First-principles data

DFT (r2SCAN) predicts that O at the (11-21)[1-100] symmetric tilt grain boundary in hcp Ti (one solute atom per 0.74 nm²) (remark: this method missed its lab check) has an E_seg,min (from a bulk Ti interstitial site, negative if bound) of 0.02 eV.